First-principles data

Au3Sn2Ge2 [C2/m], (001) surface, 12.5 Å film by r²SCAN => surface energy 0.8 J/m2
orthorhombic Ti₂Sn (001) [Cmcm], film 8.9 angstroms in thickness by GGA-PBEsol => surface energy 1.8 J/m2
tetragonal Nb₂WSi₂ (100) [P4/mbm], film 13.1 angstroms in thickness by WC (remark: doubtful: it includes the strain energy of another functional's geometry) => surface energy 2.7 J/m2
orthorhombic LiFeO₃ (100) [Pnna], film 7.1 angstroms in thickness by GGA-PBEsol (remark: not the ground state) => surface energy 1.0 J/m2
TlCu3S2 [C2/m], (110) surface, 10.9 Å film by PET-MAD-S 1.6 (machine-learned potential) => surface energy 0.4 J/m2
tetragonal La₅CS₄ (110) [I4/m], film 12.9 angstroms in thickness by r²SCAN => surface energy 0.8 J/m2
tetragonal TaRuAu (110) [I4mm], film 7.0 angstroms in thickness by HSE (remark: doubtful: it includes the strain energy of another functional's geometry) => surface energy 2.2 J/m2
tetragonal Zr₄Ag (110) [I4/m], film 15.1 angstroms in thickness by TM (remark: doubtful: it includes the strain energy of another functional's geometry) => surface energy 2.5 J/m2
Ni2AuSn4 [R-3m], (11-20) surface, 10.5 Å film by GGA-PBEsol => surface energy 1.0 J/m2
monoclinic TiRuO₃ (110) [P2₁/m], film 10.8 angstroms in thickness by rev-vdW-DF2 (remark: doubtful: it includes the strain energy of another functional's geometry) => surface energy 1.2 J/m2
tetragonal MnAu₂Ag (100) [I-4m2], film 6.0 angstroms in thickness by DFT-LDA => surface energy 1.8 J/m2
orthorhombic Au₃In₄Sb₂ (010) [Immm], film 4.7 angstroms in thickness by GGA-PBEsol => surface energy 0.6 J/m2
Zr3SiN [Cmcm], (100) surface, 3.4 Å film by HSEsol (remark: doubtful: it includes the strain energy of another functional's geometry) => surface energy 2.2 J/m2
SrMg2Rh [Cmcm], (001) surface, 12.0 Å film by r2SCAN+SOC => surface energy 0.8 J/m2
orthorhombic Ir₅Pt (010) [Cmmm], film 11.6 angstroms in thickness by MS-B86bl (remark: doubtful: it includes the strain energy of another functional's geometry) => surface energy 3.4 J/m2
orthorhombic trinickel aluminide (Ni₃Al) [Pmmn], (100) surface plane, film 6.1 angstroms in thickness by GGA-PBEsol => surface energy 2.2 J/m2
orthorhombic yttrium tantalate (YTaO₄) [Pmn2₁], (100) surface plane, film 5.3 angstroms in thickness by r2SCAN+rVV10 => surface energy 1.4 J/m2
MgSc2MnO6 [R-3], (11-20) surface, 10.5 Å film by CHGNet 0.3.0 (machine-learned potential) => surface energy 1.0 J/m2
tetragonal Mg₂NbPd₃ (110) [P4/mmm], film 8.2 angstroms in thickness by PET-MAD-S 1.6 (machine-learned potential) => surface energy 1.6 J/m2
NbO-type tungsten mononitride (110), film 9.6 angstroms in thickness by HSE (remark: doubtful: it includes the strain energy of another functional's geometry) => surface energy 3.7 J/m2
tetragonal SrPdSi₃ (100) [I4mm], film 10.7 angstroms in thickness by HSE (remark: doubtful: it includes the strain energy of another functional's geometry) => surface energy 0.8 J/m2
Li3CuCl4 [R3m], (11-20) surface, 7.6 Å film by HISS (remark: doubtful: it includes the strain energy of another functional's geometry) => surface energy 0.2 J/m2
tetragonal CaMgLaAg (110) [P4mm], film 5.3 angstroms in thickness by r²SCAN => surface energy 0.7 J/m2
trigonal SrMgZn₂Ge₂ (11-20) [P-3m1], film 10.7 angstroms in thickness by HSE12s (remark: doubtful: it includes the strain energy of another functional's geometry) => surface energy 0.7 J/m2
tetragonal TaRuRhGe (100) [I-4m2], film 4.0 angstroms in thickness by PET-OMat-S (machine-learned potential) => surface energy 2.0 J/m2
Ti7Rh [Immm], (100) surface, 7.7 Å film by r²SCAN => surface energy 2.1 J/m2
monoclinic ZrTaC (110) [C2/m], film 6.1 angstroms in thickness by r²SCAN => surface energy 2.9 J/m2
orthorhombic Ti₃Ta (100) [Imm2], film 4.2 angstroms in thickness by SOGGA (remark: doubtful: it includes the strain energy of another functional's geometry) => surface energy 2.3 J/m2
L12 NbIr₃ (311), film 3.5 angstroms in thickness by GGA-PBEsol => surface energy 3.5 J/m2
hexagonal TiVC₂ (11-20) [P6₃/mmc], film 6.0 angstroms in thickness by HSE (remark: doubtful: it includes the strain energy of another functional's geometry) => surface energy 3.3 J/m2
tetragonal B₂CS (110) [I-42d], film 7.3 angstroms in thickness by r²SCAN => surface energy 1.8 J/m2
tetragonal RbKMgH₄ (100) [I4mm], film 8.1 angstroms in thickness by PET-MAD-S 1.6 (machine-learned potential) => surface energy 0.4 J/m2